{"compound": "gaseous Al(OMe)", "system": "name: methoxoaluminium", "method": "binary-encounter-Bethe (BEB) theory on G0W0 levels//ωB97X-D3(BJ)", "remark": "not checked against measurements", "total electron-impact ionization cross section at 70 eV [Å²]": 8.32, "total electron-impact ionization cross section at 100 eV [Å²]": 7.92, "total electron-impact ionization cross section at 200 eV [Å²]": 6.14, "total electron-impact ionization cross section at 500 eV [Å²]": 3.56, "total electron-impact ionization cross section at 1000 eV [Å²]": 2.14}
{"compound": "Ti on the Al site at the coincidence interface between RhAl(110) and O-terminated α-quartz SiO2(0001)", "system": "one solute atom per 1.25 nm², matched at 10:6 surface cells, rotated by 0°, SiO2 strained by 0.9% and -1.1%", "method": "RPBE", "remark": "the same calculation in r2SCAN missed its lab check; an idealized interface, with no sites tried inside the SiO2; the partner has distorted; the conductor would break within itself first; the fracture surfaces are metastable; the bare oxygen-rich face may have a lower form", "solute-induced change in the work of separation per solute atom in the Rice-Wang model, solute on the RhAl side after fracture (negative = embrittling) [eV]": 0.48}
{"compound": "surface reaction SiH3Cl* → SiH2Cl* + H* over NiSi(111) (Ni/Si termination) at a Me-amd coverage of 1.9 per nm²", "system": "1.54 nm² cell, Me-amd: N,N'-dimethylacetamidinate", "method": "RPBE//rev-vdW-DF2", "remark": "an adsorbed state may be short-lived; the layer rearranges into a higher form than its reference, and a lower one may exist; the search may have missed a lower arrangement of the layer; the barrier may be too low, as DFT didn't follow the whole path; getting through the layer probably has a higher barrier", "energy barrier for the surface reaction from the adsorbed initial state [eV]": 0.15}
{"compound": "orthorhombic GeSe", "system": "Sb dopant on a Se site (SbSe)", "method": "DFT-HSE06", "remark": "a charge may not be stable; not checked against measurements", "highest stable charge state [e]": 1}
{"compound": "interstitial Ru in amorphous La2O3", "system": "mean over cells' lowest sites", "method": "PBEsol on r2SCAN geometries", "remark": "not checked against measurements; a learned potential made the glass; this method may prefer other sites", "trap level Et − Ev (+4/+3) [eV]": 0.80}
{"compound": "β-Si3N4(0001) surface terminated with 6.0 OH and 6.0 NH per nm²", "system": "band of the bend of NH bonded to two Si (mixed with the antisymmetric Si-N stretch of NH bonded to two Si; 2 modes per cell) at the reacting site after the step O-H* + HfCl4 → O-HfCl3* + HCl, 1.5 nm² cell", "method": "rev-vdW-DF2", "remark": "such values missed their lab check in r2SCAN+rVV10; the product may have lower forms", "harmonic freq. (intensity-weighted avg.) [cm-1]": 1162}
{"compound": "I-adsorbed InP(110) (θ = 2.7 I/nm², initially adsorbate-free surface)", "system": "removal of one surface atom as PI3(g), 1.47 nm² cell", "method": "rev-vdW-DF2//r2SCAN+rVV10", "remark": "not checked against measurements; a rebuilt layer, which a real surface needn't reach; an upper bound", "energy required for removal at the least strongly held site found, any ligands being taken from the surface [eV]": 4.18}
{"compound": "a-In–Ga–Zn–O with cation ratio In:Ga:Zn = 10:1:1", "system": "O atom (bonded to 3 In and 1 Ga at 1.85 to 2.31 Å), defect-free, quenched sample 5", "method": "LAK on r2SCAN geometries", "remark": "such values missed their lab check; a learned potential made the glass", "nuclear quadrupole coupling constant C_Q of ¹⁷O [MHz]": -2.73}
{"compound": "GaN", "system": "Ca dopant on a Ga site adjacent to a Mn dopant on a Ga site (CaGa–MnGa), charge -1, spin 2, about Cs symmetry, nucleus: Mn with 4 N at 1.87 to 2.04 Å, part of the defect and with the most spin", "method": "DD-PBE0 on HSE06 geometries", "remark": "transition-metal guests' couplings missed their lab check; the orbital term is left out, and may be large", "isotropic hyperfine constant a of ⁵⁵Mn [MHz]": -94.5, "⁵⁵Mn anisotropic hyperfine coupling b (A∥ = a + 2b) [MHz]": 19.1}
{"compound": "cleavage of the Si-O bond of SiH(SiH3)2-OH, a cluster model of silicon, by H₂O in aqueous solution", "system": "3 further explicit waters, in pure water, an alternative to the lowest path found, associative path", "method": "r2SCAN-D4/SMD//B3LYP-D4", "remark": "this method missed its lab check", "Gibbs free energy of activation ΔG‡ at 25 °C for the greatest climb from the reactants or any previously reached minimum [kJ/mol]": 82.9}
{"compound": "a-In–Ga–Zn–O with cation ratio In:Ga:Zn = 2:3:1", "system": "O atom (bonded to 3 Ga; 2.68 Å from the defect) at an O vacancy with one H 2.9 Å away (charge -1; as H on metal; the missing O was bonded to 2 In and 2 Ga; the metals nearest to the vacant site are Zn at 0.9 Å, In at 2.2 Å, In at 2.4 Å, Ga at 2.6 Å and Zn at 3.4 Å)", "method": "DFT-r2SCAN", "remark": "such values missed their lab check; a learned potential made the glass; metals trap two of the electrons, and in HSE06 such forms are almost never as stable as charge +1; the sign means little, as η is near 1", "nuclear quadrupole coupling constant C_Q of ¹⁷O [MHz]": 4.38, "quadrupolar asymmetry": 0.94}
{"compound": "polar orthorhombic (Pca21) HfO2 with Ba on 3.12% of the cation sites and Mo on 3.12% of the cation sites", "system": "stress-free, one quasi-random Hf30BaMoO64 cell", "method": "DFT-PBEsol", "tr(ε^S)/3 (static, relative)": 25.1, "static dielectric tensor component ε11 at fixed strain, with 1 along the long axis a": 22.2, "low-frequency dielectric constant along [010], clamped cell": 27.8, "εc at fixed strain (static, polar axis)": 25.3}